NO adsorbed on the (110) face of molybdenum already covered with 2.3 cyclopentadienyl ligands per square nanometer, slab area 1.75 × 10⁻¹⁴ cm² per cell
functional: optB88-vdW//rev-vdW-DF2
remark: the same calculation in rev-vdW-DF2 missed its lab check on clean surfaces; the clean surface's cell may differ in width
ΔE_ads relative to the clean surface (positive = weaker adsorption): -0.15 eV

Sc(acac)3 adsorbed on Al/Sc-terminated Al3Sc(111) precovered with 15.3 Al per nm², 2.03 nm² cell, acac: acetylacetonate
functional: RPBE//rev-vdW-DF2
remark: the same calculation in rev-vdW-DF2 missed its lab check on clean surfaces; the surface itself rearranges; an adsorbed state may be short-lived; it binds differently on the clean surface
ΔE_ads relative to the clean surface (positive = weaker adsorption): -0.24 eV

adsorbed HCHO on Ru(0001) bearing 1.3 preadsorbed 2,3-dimethylbutadiene (dmbd) molecules per nm², 1.59 nm² cell, dmbd: 2,3-dimethylbutadiene
functional: rev-vdW-DF2
remark: this method missed its lab check on clean surfaces; the clean surface's cell may differ in width
ΔE_ads relative to the clean surface (positive = weaker adsorption): -0.08 eV

SiH2Cl2 adsorbed on CsCl-type RuSi(110), Ru/Si termination, Si precoverage 14.4 nm⁻², slab area 0.97 × 10⁻¹⁴ cm² per cell
functional: rev-vdW-DF2
remark: this method missed its lab check on clean surfaces; an adsorbed state may be short-lived; it may split as it lands; it binds differently on the clean surface
ΔE_ads relative to the clean surface (positive = weaker adsorption): 1.31 eV

CO2 adsorbed on Ir(211) precovered with 5.5 O per nm², 1.09 nm² cell
functional: rev-vdW-DF2
remark: this method missed its lab check on clean surfaces; it binds differently on the clean surface
ΔE_ads relative to the clean surface (positive = weaker adsorption): 0.37 eV

adsorbed SiHI2 on tetragonal MoSi2(112) (Si termination, 5.6 I/nm² preadsorbed), slab area 1.24 × 10⁻¹⁴ cm² per cell
functional: RPBE//rev-vdW-DF2
remark: the same calculation in rev-vdW-DF2 missed its lab check on clean surfaces; the surface itself rearranges; the layer rearranges into a higher form than its reference, and a lower one may exist; an adsorbed state may be short-lived; the search may have missed a lower arrangement of the layer
ΔE_ads relative to the clean surface (positive = weaker adsorption): 2.14 eV

SiH3N(CH3)2 adsorbed on Si-terminated MnP-type RhSi(011) (axes b < a < c) precovered with 12.6 Si per nm², slab area 1.58 × 10⁻¹⁴ cm² per cell
functional: optB88-vdW//rev-vdW-DF2
remark: the same calculation in rev-vdW-DF2 missed its lab check on clean surfaces; an adsorbed state may be short-lived; it may split as it lands; the search may have missed a lower arrangement of the layer; it binds differently on the clean surface
ΔE_ads relative to the clean surface (positive = weaker adsorption): 0.83 eV

Al(C2H5)3 adsorbed on Al-terminated γ-TiAl(110) precovered with 6.6 C2H5 per nm², slab area 1.37 × 10⁻¹⁴ cm² per cell
functional: RPBE//rev-vdW-DF2
remark: the same calculation in rev-vdW-DF2 missed its lab check on clean surfaces; the surface itself rearranges; an adsorbed state may be short-lived; it may split as it lands; may include a further rebuilding of the surface; it binds differently on the clean surface
ΔE_ads relative to the clean surface (positive = weaker adsorption): 0.25 eV

SiH3Cl on the Co/Si-terminated (100) surface of CoSi at an initial Cl coverage of 8.5 atoms nm⁻², slab area 1.17 × 10⁻¹⁴ cm² per cell
functional: optB88-vdW//rev-vdW-DF2
remark: the same calculation in rev-vdW-DF2 missed its lab check on clean surfaces; the surface itself rearranges; an adsorbed state may be short-lived; it may split as it lands; it binds differently on the clean surface
ΔE_ads relative to the clean surface (positive = weaker adsorption): 1.12 eV

SiH2Cl2 adsorbed on Si-terminated NbSi2(10-12) precovered with 13.7 Si per nm², 1.53 nm² cell
functional: rev-vdW-DF2
remark: this method missed its lab check on clean surfaces; an adsorbed state may be short-lived; the layer has a lower arrangement that the search missed; it binds differently on the clean surface
ΔE_ads relative to the clean surface (positive = weaker adsorption): 0.50 eV

Co(CO)3(NO) adsorbed on Al/Co-terminated CoAl(110) precovered with 4.4 CH3 per nm², 0.91 nm² cell
functional: r²SCAN+rVV10//rev-vdW-DF2
remark: the same calculation in rev-vdW-DF2 missed its lab check on clean surfaces; the layer rearranges into a higher form than its reference, and a lower one may exist; an adsorbed state may be short-lived; the slab's lower magnetic state isn't used
ΔE_ads relative to the clean surface (positive = weaker adsorption): 0.40 eV

SiH3CH3 adsorbate on delta-Ni2Si(100) indexed with b < a < c, Ni termination, precovered with CH3 at 7.6 nm⁻², slab area 1.05 × 10⁻¹⁴ cm² per cell
functional: r²SCAN+rVV10//rev-vdW-DF2
remark: the same calculation in rev-vdW-DF2 missed its lab check on clean surfaces; it may split as it lands; it binds differently on the clean surface
ΔE_ads relative to the clean surface (positive = weaker adsorption): 1.85 eV

HF adsorbed on Si-terminated TaSi2(10-12) precovered with 19.6 F per nm², 1.53 nm² cell
functional: RPBE//rev-vdW-DF2
remark: the same calculation in rev-vdW-DF2 missed its lab check on clean surfaces; the surface itself rearranges; the layer rearranges into a lower form than its reference; the layer has a lower arrangement that the search missed; may include a further rebuilding of the surface; it binds differently on the clean surface
ΔE_ads relative to the clean surface (positive = weaker adsorption): 0.00 eV

CH3OH adsorbed on Rh(211) precovered with 1.7 (EtCp) per nm², 1.78 nm² cell
functional: r²SCAN+rVV10//rev-vdW-DF2
remark: the same calculation in rev-vdW-DF2 missed its lab check on clean surfaces; the slab's lower magnetic state isn't used; the clean surface's cell may differ in width
ΔE_ads relative to the clean surface (positive = weaker adsorption): 0.07 eV

AlI3 adsorbed on Al/Ni-terminated NiAl(110) precovered with 3.7 (Cp) per nm², 1.64 nm² cell
functional: RPBE//rev-vdW-DF2
remark: the same calculation in rev-vdW-DF2 missed its lab check on clean surfaces; an adsorbed state may be short-lived; it may split as it lands; the clean surface's cell may differ in width; it binds differently on the clean surface
ΔE_ads relative to the clean surface (positive = weaker adsorption): 0.50 eV

adsorbed HI on tetragonal WSi2(112) (Si termination, 14.5 F/nm² preadsorbed), slab area 1.24 × 10⁻¹⁴ cm² per cell
functional: optB88-vdW//rev-vdW-DF2
remark: the same calculation in rev-vdW-DF2 missed its lab check on clean surfaces; the surface itself rearranges; the layer rearranges into a lower form than its reference; an adsorbed state may be short-lived; the layer has a lower arrangement that the search missed; may include a further rebuilding of the surface
ΔE_ads relative to the clean surface (positive = weaker adsorption): 0.05 eV